DFT results

We ran PBEsol+DMFT on a (100) thin film of Mo4 Nb3 W4 (thickness ≈ 14 Å, indices referred to the ordered cell, Ta substituted for the outermost W) and found that its largest lasting moment of a d shell in the paramagnet is 0.092 μB, its largest instantaneous moment of a d shell is 1.748 μB and its mass enhancement of the quasiparticles is 1.044.
When a neutral iron vacancy defect (Vac_Fe) (14-fold site) in Fe8 Zn1 (I4/mmm) (27-atom host supercell) is calculated with PBEsol, the density of states within about 0.4 eV of the Fermi level is 1.004 states/eV per atom, the spin polarisation near the Fermi level is 2.84 %, the net spin moment of the cell is 50.18 μB and the largest spin moment on one atom is 2.401 μB.
We ran LDA on a calcium-for-yttrium substitution (Ca_Y) (next to 4 Au and 4 Ga) in Au2 Ga1 Y3 (P4/mmm) (site fraction 1/12) and found that its density of states within about 0.4 eV of the Fermi level is 0.656 states/eV per atom.
We ran PBEsol on the (100) surface of CaScSb (I4/mmm) (8.9 Å film) and found that its density of states within about 0.2 eV of the Fermi level is 1.298 states/eV per atom.
We ran PBEsol on an ultrathin sheet of In1 S1 and found that its calculated band gap is 1.9 eV.
We ran HSE06 on Cd1 Hg1 Se3 Te1 Zn2 (Cm) and found that its calculated band gap is 1.1 eV.
We ran HSE06 on the (110) surface of Pd3 Ti1 Zn2 (P4/mmm) (8.1 Å thick film) (remark: doubtful: it includes the strain energy of another functional's geometry) and found that its surface energy is 1.6 J/m2.
We ran rVV10 on a neutral iodine vacancy defect (Vac_I) (site 2 of 2) in F2 I2 O6 Sn1 (P21) (pure-element reservoirs, 44-atom supercell) and found that its defect formation energy is 4.0 eV.
We ran LDA on the (110) surface of Co3 Rh1 (P4/mmm) (5.4 Å thick film) and found that its net moment is 1.4 μB/atom.
We ran PBEsol on a manganese-for-iron substitution (Mn_Fe) in Fe1 H2 O5 P1 (C2/c) (site fraction 1/4) (remark: not the ground state; doubtful: the cell isn't fully relaxed) and found that its substitution energy is -1.3 eV.
When LaScZn2 (P4/mmm) is calculated with r2SCAN, the lattice constant a is 3.494 Å, the lattice constant c is 7.247 Å, the density is 5.904 g/cm³, the mean distance to the nearest neighbour is 2.971 Å and the shortest distance between two atoms is 2.864 Å.
When C3 Sc2 W2 (C2/m) is calculated with PET-OMAD-S (machine-learned potential), the shear modulus (Hill average) is 116.3 GPa, the Young's modulus (Hill average) is 283.6 GPa, the Poisson's ratio (Hill average) is 0.219, the longitudinal speed of sound in a polycrystal is 5.887 km/s, the transverse speed of sound in a polycrystal is 3.530 km/s and the elastic Debye temperature is 500.4 K.
We ran r²SCAN+D3(BJ) on Bi2S2Se (R-3m) and found that its volume is 27 Å³/atom.
When an ultrathin sheet of Br6 Mg2 V1 (C2/m) (2 ML) is calculated with r2SCAN, the calculated band gap is 2.4 eV.
When Al2 Sm1 Zn2 (I4/mmm) is calculated with PBEsol (remark: not the ground state), the net moment is 1.2 μB/atom.
When a neutral Pt vacancy (12-fold site) in CaPt3P (C2/m) (30-atom cell, from the pure elements) is calculated with HSE06 (remark: doubtful: it includes the strain energy of another functional's geometry), the defect formation energy is 1.6 eV.
When a cadmium-for-gold substitution (Cd_Au) in Au2 Zr1 (I4/mmm) (site fraction 1/18) is calculated with PBEsol, the substitution energy is 1.2 eV.
We ran r²SCAN+D3(BJ) on TiNb8 (I4/mmm) and found that its density of states within about 0.4 eV of the Fermi level is 1.396 states/eV per atom.
When the (101) surface of Ga1 Hf4 Zn1 (P4/mcc) (4.0 Å thick film) is calculated with HSE03, the work function is 3.8 eV.
When a platinum-for-copper substitution (Pt_Cu) in Cu3 Mg1 Ni2 (C2/m) (site fraction 1/18) is calculated with r2SCAN, the density of states within about 0.4 eV of the Fermi level is 0.620 states/eV per atom.
When Bi1 Sb1 Sr1 Zn1 (I4/mmm) is calculated with HSE06 (remark: doubtful: it includes the strain energy of another functional's geometry), the energy of formation is -0.6 eV/atom.
We ran LDA on Ba2 Ge2 Mg6 Si1 (Amm2) and found that its density of states within about 0.4 eV of the Fermi level is 0.392 states/eV per atom.
We ran HSE06 on a neutral iodine vacancy defect (Vac_I) in Br1 I1 K1 Rb1 (P4/mmm) (32-atom host supercell) and found that its calculated widest gap near the Fermi level is 3.867 eV, its calculated gap between filled and empty levels is 0.504 eV, its net spin moment of the cell is 1 μB and its largest spin moment on one atom is 0.009 μB.
We ran r2SCAN on the (010) surface of Ag3 Bi1 Te4 (Pmn21) (15.5 Å thick film) and found that its density of states within about 0.2 eV of the Fermi level is 0.522 states/eV per atom.